DFT (PBEsol) run on ZrV₂C (space group Cmcm) finished: enthalpy of formation = -0.4 eV/atom
DFT (PBEsol) run on LaPdCu₂ (space group R3m) finished: enthalpy of formation = -0.3 eV/atom
MACE-MPA-0 (machine-learned potential) run on V₂W₃C₅ (space group Amm2) finished: enthalpy of formation = -0.2 eV/atom
hybrid DFT (HSE06) run on Hg₃ZnS₂Se₂ (space group Cmm2) finished: enthalpy of formation = -0.4 eV/atom
PET-OMat-S (machine-learned potential) run on BaLaZn₄ (space group P6/mmm) finished: enthalpy of formation = -0.3 eV/atom
DFT (PBEsol) run on TiSnPt₂S₇Te (space group Cm) finished: enthalpy of formation = -0.6 eV/atom
hybrid DFT (HSE06) run on AlInB₂PAs₃ (space group Cm) finished: enthalpy of formation = 0.0 eV/atom
SevenNet-0 (machine-learned potential) run on Y₅Zn (space group P4/mmm) finished: enthalpy of formation = -0.1 eV/atom
DFT (r2SCAN) run on Ca₃Zn₃BiSb₂H₃ (space group R3) finished: enthalpy of formation = -0.6 eV/atom
DFT (LDA) run on LiInO2 (space group I-42d) (remark: doubtful: it includes the strain energy of another functional's geometry) finished: enthalpy of formation = -1.9 eV/atom
DFT (PBEsol) run on BaSr₂Ca₃ (space group P4/mmm) finished: enthalpy of formation = 0.0 eV/atom
PBEsol+D3(BJ) run on Ba2MgIn3 (space group Cm) (remark: doubtful: it includes the strain energy of another functional's geometry) finished: enthalpy of formation = -0.4 eV/atom
DFT (PBEsol) run on TaTi₂W₃ (space group Amm2) finished: enthalpy of formation = 0.0 eV/atom
DFT (PBEsol) run on AgMgRhH₆ (space group F4̄3m) finished: enthalpy of formation = -0.2 eV/atom
DFT (r2SCAN) run on Cs5AgCl4 (space group I4/mmm) finished: enthalpy of formation = -1.8 eV/atom
DFT (r2SCAN) run on NaLiAg₂HfS₄ (space group P4̄2m) finished: enthalpy of formation = -1.1 eV/atom
MACE-MPA-0 (machine-learned potential) run on YZn₆Sb (space group P4/mmm) finished: enthalpy of formation = 0.0 eV/atom
BLYP run on IrRh₃ (space group Pm3̄m) (remark: doubtful: it includes the strain energy of another functional's geometry) finished: enthalpy of formation = 0.1 eV/atom
MACE-MPA-0+D3(BJ) (machine-learned potential) run on In₅GaAs₄Sb₂ (space group C222) finished: enthalpy of formation = -0.1 eV/atom
hybrid DFT (HSE06) run on VCo3Zn2 (space group P4/mmm) finished: enthalpy of formation = 0.2 eV/atom
rev-vdW-DF2 run on BaCaMo₂N₂ (space group P4̄m2) (remark: doubtful: it includes the strain energy of another functional's geometry) finished: enthalpy of formation = -0.4 eV/atom
rev-vdW-DF2 run on Ge4Si (space group R3m) (remark: doubtful: it includes the strain energy of another functional's geometry) finished: enthalpy of formation = 0.0 eV/atom
SevenNet-0 (machine-learned potential) run on K3NaSe2 (space group P-4m2) finished: enthalpy of formation = -1.1 eV/atom
hybrid DFT (HSE06) run on SrLuAgSe₃ (space group Cmcm) finished: enthalpy of formation = -1.7 eV/atom